Simulation summary

| Compound | System | Functional | net atoms-in-molecules (AIM) charge of the adsorbate [e] | ΔΦ (after minus before adsorption) [eV] | top harmonic vibrational frequency of the adsorbed species [1/cm] |
|---|---|---|---|---|---|
| Rh(CH2CHCHCH2)Cp adsorbed on Rh(111) precovered with 10.2 O per nm² | 1.57 nm² cell | rev-vdW-DF2 | 0.67 | -1.51 | 3121 |